Within GAM, K$_{2}$Zn$_{2}$AsSb in P-6m2 is found to have a lowest optical phonon at the zone centre (negative if imaginary) of 31.48 cm⁻¹.
Within DFT-PBEsol, CoAgTe$_{4}$ in P2/m (under 0.5 GPa) is found to have a lowest optical phonon at the zone centre (negative if imaginary) of 64.79 cm⁻¹.
Within BEEF-vdW, Mg$_{2}$Cu$_{6}$B in Fm-3m is found to have a lowest optical phonon at the zone centre (negative if imaginary) of 81.79 cm⁻¹.
Within DFT-r2SCAN, CaPd$_{2}$P$_{4}$ in I4/mmm (using the BaPd$_{2}$P$_{4}$ cell parameters) is found to have a lowest optical phonon at the zone centre (negative if imaginary) of 18.60 cm⁻¹.